Calculated properties

NbW2MoC4 (Cmm2) | PBEsol | formation energy from the elements -0.23 eV per atom
Ag2CaPbCl6 (R3) | r²SCAN | formation energy from the elements -1.48 eV per atom
RhTi3 (Cmcm, no. 63) | r2SCAN+SOC | formation energy from the elements -0.47 eV per atom
Al3IrTi2 (R-3m, no. 166) | TM | formation energy from the elements -0.62 eV per atom
ZnCuIrCa (R3m, no. 160) | MACE-MPA-0 (machine-learned potential) | formation energy from the elements -0.23 eV per atom
Sn8Ru3Co (P422, no. 89) | r²SCAN | formation energy from the elements -0.04 eV per atom
Cs3RbPd2TeSe3 (P1) | vdW-DF3-opt2 | formation energy from the elements -0.90 eV per atom
WRuIrCo (Pmmm) | SevenNet-0 (machine-learned potential) | formation energy from the elements -0.15 eV per atom
GaNi2Cd (P4/mmm, no. 123) | r²SCAN | formation energy from the elements -0.20 eV per atom
Ti2S2SeTe (P3m1, no. 156) | PBEsol (remark: doubtful: it includes the strain energy of another functional's geometry) | formation energy from the elements -1.13 eV per atom
Nb3Si2 (P4/mbm, no. 127) | rMS-RPBEl | formation energy from the elements -0.65 eV per atom
InCu (C2/m, no. 12) | PBEsol | formation energy from the elements 0.05 eV per atom
Pt4S5Se3 (Pm) | LDA (remark: doubtful: it includes the strain energy of another functional's geometry) | formation energy from the elements -0.47 eV per atom
CoZn2Al6 (P-62m) | SevenNet-0 (machine-learned potential) (remark: doubtful: it relaxed to a cell whose proportions differ from the given one's by over 8%) | formation energy from the elements -0.19 eV per atom
YLa3S4 (Cmmm, no. 65) | r²SCAN | formation energy from the elements -2.41 eV per atom
TiZnF6 (C2/m, no. 12) | HSE06 (remark: doubtful: it includes the strain energy of another functional's geometry) | formation energy from the elements -3.21 eV per atom
Al5N4As (Imm2, no. 44) | HSE06 | formation energy from the elements -1.09 eV per atom
HgAs2 (Fmmm, no. 69) | RPA@r2SCAN | formation energy from the elements 0.30 eV per atom
AsSI (P21/m, no. 11) | vdW-DF3-opt1 | formation energy from the elements -0.40 eV per atom
VRh (P4/mmm) | r²SCAN | formation energy from the elements -0.40 eV per atom
AlZnTa (P4/nmm, no. 129) | r2SCAN+SOC | formation energy from the elements -0.10 eV per atom
Sn2Ge3C5Si2 (P1, no. 1) | SevenNet-0 (machine-learned potential) | formation energy from the elements 0.64 eV per atom
CdPbBaO2Br2 (Cm, no. 8) | vdW-DF-C09 | formation energy from the elements -1.99 eV per atom
Ba2Ca2ZnCdS6 (Amm2) | r²SCAN | formation energy from the elements -1.91 eV per atom
AlInLi2Se2S2 (C2, no. 5) | MACE-MPA-0 (machine-learned potential) | formation energy from the elements -1.04 eV per atom
Ni5Os (Cmmm, no. 65) | MACE-MPA-0 (machine-learned potential) | formation energy from the elements 0.09 eV per atom
Sr3OSe2 (P-3m1, no. 164) | r²SCAN | formation energy from the elements -2.44 eV per atom
TiAlMoNi (Cmm2) | r²SCAN | formation energy from the elements -0.33 eV per atom
Heusler ScPd2Sn (Fm-3m) | LDA | formation energy from the elements -0.93 eV per atom
chalcopyrite GaLiSe2 | WC | formation energy from the elements -0.88 eV per atom
Sc5SbAs4 (Immm) | optB86b-vdW (remark: doubtful: it includes the strain energy of another functional's geometry) | formation energy from the elements -1.31 eV per atom
MoAl2Ba3O9 (P-3m1, no. 164) | PBEsol | formation energy from the elements -2.83 eV per atom